DFT results

| Compound | Symmetry | System | Theory | Remark | Result |
|---|---|---|---|---|---|
| MnCo5Al4 | P4/mmm | C_i^×, 40-atom supercell | r2SCAN+rVV10 | doubtful | D(E) averaged from about 0.4 eV below to about 0.4 eV above E_F 0.325 states/eV per atom; spin polarisation in the vicinity of the Fermi level 32.40 %; net spin magnetisation per cell 20.13 μB; largest single-site spin moment (m_max) 3.458 μB |
| Hf4MoGe3 | C2/c | Zn_Ge (next to 2 Ge and 8 Hf), substituted fraction x = 1/12 | r2SCAN+SOC | - | D(E) averaged from about 0.4 eV below to about 0.4 eV above E_F 0.550 states/eV per atom |
| HfCo6Si6 | P6/mmm | (10-11) surface, 7.3 Å film | HSE | - | calculated E_g 0.00 eV |
| ScInAl6N8 | P3m1 | neutral Sc-on-In antisite, 64-atom cell, from the pure elements | LDA | doubtful: it includes the strain energy of another functional's geometry | formation enthalpy -4.17 eV |
| Fe6SiSn2 | P-62m | - | PBEsol+DMFT | - | largest long-lived d-shell local moment in the paramagnetic state 1.855 μB; largest instantaneous d-shell moment m_inst 2.305 μB; mass enhancement factor 4.176 |
| ikunolite (Bi4S3) | R-3m | Se_S (6-fold site), substituted fraction x = 1/12 | r2SCAN+D3(BJ) | - | substitution energy 0.19 eV |
| FeCoAs4 | P2/m | - | PBEsol+DMFT | - | largest long-lived d-shell local moment in the paramagnetic state 0.380 μB; largest instantaneous d-shell moment m_inst 1.643 μB |
| Y2PtTe | - | (11-20)-cut slab, ca. 10 Å thick, in the ordered crystal's own setting, outermost Pt sites occupied by Ir | HSE | - | workfunction 3.52 eV |